Q: What does r²SCAN+rVV10 give for amorphous Ge48Se38Te14 (remark: a learned potential made the glass)?
A: The density (d) is 4.968 g cm⁻³, the tensile modulus is 28.0 GPa, the mean coordination is 2.92, the mean bond length is 2.552 Å and the formation energy is -0.0767 eV atom⁻¹.

Q: What does r²SCAN+rVV10 give for amorphous Zr41Al28La20Nb11 oxide (remark: a learned potential made the glass)?
A: The density (d) is 5.071 g cm⁻³, the tensile modulus is 114 GPa, the average cation CN is 6.01, the mean bond length is 2.148 Å and the formation energy is -3.48 eV atom⁻¹.

Q: What does a learned potential give for amorphous Ga12Ge11.5Sb8Se68.5?
A: The mass per unit volume is 4.480 g cm⁻³, the number density is 33.49 atoms/nm³ and the mean coordination number ⟨r⟩ is 2.655.

Q: What does r²SCAN+rVV10 give for non-crystalline 47.1La2O3–41.2SiO2–11.8ZrO2 (mol%) (remark: a learned potential made the glass)?
A: The density (d) is 5.442 g cm⁻³, the tensile modulus is 79.3 GPa, the average cation CN is 6.16, the mean bond length is 2.316 Å and the formation energy is -3.57 eV atom⁻¹.

Q: What does r²SCAN+rVV10 give for non-crystalline 58.7La2O3–41.3TiO2 (mol%) (remark: a learned potential made the glass)?
A: The density (d) is 5.803 g cm⁻³, the tensile modulus is 89.2 GPa, the average cation CN is 6.51, the mean bond length is 2.369 Å and the formation energy is -3.66 eV atom⁻¹.

Task: estimate the r²SCAN+rVV10 result for non-crystalline 68.4TiO2–23.7La2O3–7.9Al2O3 (mol%) (remark: a learned potential made the glass).
Answer: density (d) 4.878 g cm⁻³, tensile modulus 97.1 GPa, average cation CN 6.09, mean bond length 2.183 Å and formation energy -3.51 eV atom⁻¹

Task: estimate the r²SCAN+rVV10 result for non-crystalline 65.5SiO2–12.7La2O3–8.5P2O5–13.3CaO (mol%) (remark: a learned potential made the glass).
Answer: density (d) 3.443 g cm⁻³, tensile modulus 71.3 GPa, average cation CN 4.95, mean bond length 1.998 Å and formation energy -3.13 eV atom⁻¹

Q: What does r²SCAN+rVV10 give for non-crystalline Al0.51Si0.49O1.023N0.481 (remark: a learned potential made the glass)?
A: The density (d) is 2.947 g cm⁻³, the tensile modulus is 150 GPa, the average cation CN is 4.19, the mean bond length is 1.764 Å and the formation energy is -2.39 eV atom⁻¹.

Task: estimate the r²SCAN+rVV10 result for non-crystalline Ge35As20Se45 (remark: a learned potential made the glass).
Answer: density (d) 4.679 g cm⁻³, tensile modulus 27.1 GPa, mean coordination 2.89, mean bond length 2.441 Å and formation energy -0.0939 eV atom⁻¹

Q: What does r²SCAN+rVV10 give for non-crystalline 72.6HfO2–20.4La2O3–7Y2O3 (mol%) (remark: a learned potential made the glass)?
A: The density (d) is 7.869 g cm⁻³, the tensile modulus is 118 GPa, the average cation CN is 6.55, the mean bond length is 2.261 Å and the formation energy is -3.77 eV atom⁻¹.

Q: What does r²SCAN+rVV10 give for amorphous Al43Zr38Hf19 oxide (remark: a learned potential made the glass)?
A: The density (d) is 5.647 g cm⁻³, the tensile modulus is 156 GPa, the average cation CN is 5.82, the mean bond length is 2.021 Å and the formation energy is -3.50 eV atom⁻¹.

Q: What does r²SCAN+rVV10 give for non-crystalline 60Ta2O5–22.4TiO2–17.6HfO2 (mol%) (remark: a learned potential made the glass)?
A: The density (d) is 7.478 g cm⁻³, the tensile modulus is 98.5 GPa, the average cation CN is 5.78, the mean bond length is 1.978 Å and the formation energy is -3.12 eV atom⁻¹.

Q: What does r²SCAN+rVV10 give for non-crystalline As27Ge13Se52Te8 (remark: a learned potential made the glass)?
A: The density (d) is 4.410 g cm⁻³, the tensile modulus is 16.0 GPa, the mean coordination is 2.54, the mean bond length is 2.441 Å and the formation energy is -0.0813 eV atom⁻¹.

Task: estimate the r²SCAN+rVV10 result for glassy Hf-Zr-O-N (cation ratio Hf:Zr = 80:20, N/(N+O) = 0.41) (remark: a learned potential made the glass).
Answer: density (d) 9.091 g cm⁻³, tensile modulus 154 GPa, average cation CN 5.92, mean bond length 2.132 Å and formation energy -2.85 eV atom⁻¹

Q: What does r²SCAN+rVV10 give for non-crystalline 58.7In2O3–28.6WO3–12.7ZnO (mol%) (remark: a learned potential made the glass)?
A: The density (d) is 6.859 g cm⁻³, the tensile modulus is 92.2 GPa, the average cation CN is 5.51, the mean bond length is 2.093 Å and the formation energy is -1.89 eV atom⁻¹.

Task: estimate the r²SCAN result for amorphous Co77P23 (remark: a learned potential made the glass).
Answer: density (d) 8.002 g cm⁻³, mean coordination 11.8, mean bond length 2.465 Å and formation energy -0.133 eV atom⁻¹